Computed values

r2SCAN+rVV10 gives Ag3Bi3Sn2Se8 (C2/m) a ρ of 7.56 g/cm³, a cohesive energy (E_coh) of 3.20 eV atom⁻¹ and a D(EF) of 0.04 per eV per atom.

DFT (r2SCAN) predicts that yttrium fluoroselenide (I4/mmm) has a ρ of 4.06 g/cm³, a ΔE vs. competing phases of 64 meV per atom and a cohesive energy (E_coh) of 5.66 eV atom⁻¹.

DFT (r2SCAN) predicts that CuRhSe4 (P21/c) has a ρ of 7.09 g/cm³, a cohesive energy (E_coh) of 3.58 eV atom⁻¹ and a D(EF) of 0.314 per eV per atom.

In experiments on ZrNI (Pmmn), the density is 5.31 g/cm³ (FeOCl type, X-ray density, X-ray powder diffraction). DFT (r2SCAN) predicts that alpha-zirconium nitride iodide has a ρ of 5.09 g/cm³, a ΔE vs. competing phases of -140 meV per atom and a cohesive energy (E_coh) of 5.56 eV atom⁻¹.

DFT (r2SCAN) gives SrZn2 (I4/mmm) a ρ of 4.91 g/cm³, a ΔE vs. competing phases of 20 meV per atom, a cohesive energy (E_coh) of 1.81 eV atom⁻¹ and a D(EF) of 0.40 per eV per atom.

DFT (r2SCAN) gives UIrSi (Cmcm) a ρ of 13.28 g/cm³, a cohesive energy (E_coh) of 6.58 eV atom⁻¹ and a D(EF) of 0.694 per eV per atom.

DFT (r2SCAN) predicts that Ho2Ni3Ge (R-3m) has a ρ of 10.31 g/cm³, a ΔE vs. competing phases of 90 meV per atom and a D(EF) of 0.52 per eV per atom.

In experiments on Pb3O2(SO4) (β, monoclinic, P21/m), the density is 7.63 g/cm³ (calculated from X-ray cell). r2SCAN+rVV10 gives dibasic lead sulfate (Cmcm) a ρ of 7.11 g/cm³, a ΔE vs. competing phases of 49 meV per atom and a cohesive energy (E_coh) of 4.41 eV atom⁻¹.

DFT (r2SCAN) predicts that HfMnH7 (R3m) has a ρ of 6.52 g/cm³ and a cohesive energy (E_coh) of 3.05 eV atom⁻¹.

DFT (r2SCAN) gives Lu5Rh3 (P63/mcm) a ρ of 11.43 g/cm³, a ΔE vs. competing phases of 26 meV per atom, a cohesive energy (E_coh) of 5.54 eV atom⁻¹ and a D(EF) of 0.60 per eV per atom.

r2SCAN+U gives BaPbV2O6 (Pmm2) a ρ of 6.75 g/cm³.

r2SCAN+rVV10 predicts that CsLaF4 (P4mm) has a ρ of 5.33 g/cm³, a ΔE vs. competing phases of 95 meV per atom and a cohesive energy (E_coh) of 5.37 eV atom⁻¹.